First-principles data

Crystal  Case  Method  Remark  Lowest removal energy found among the sites, with any ligands supplied by the surface [eV]
H-saturated Si(111) (one H bonded to each top Si atom) after 1.7 HCl per nm² have been adsorbed  removal of one surface atom as SiCl2(g), surface unit cell of 1.15 nm²  rev-vdW-DF2//r2SCAN+rVV10  not checked against measurements; a rebuilt layer, which a real surface needn't reach; an upper bound  4.43